Computed values

| Crystal | Space group | Case | Functional | Total magnetic moment per cell [Bohr magnetons] | Maximum local spin moment [Bohr magnetons] |
|---|---|---|---|---|---|
| GeS2O8 | C2/m, monoclinic | P dopant on an O site (PO) (site 2 of 3), on 1 of 24 sublattice sites | PBEsol+D3(BJ) | 1 | 0.351 |
| pyrite-type SiN2 | - | Be dopant on a N site (BeN), on 1 of 32 sublattice sites | N12 | 0.999 | 0.205 |
| VB2F8 | C2/m, monoclinic | neutral Cu in an interstitial position (Cu_i), periodic cell with 33 atoms | HLE16 | 10 | 3.316 |
| anti-K2NiF4-type K4OBr2 | - | Se dopant on a Br site (SeBr), on 1 of 10 sublattice sites | r2SCAN | 1 | 0.211 |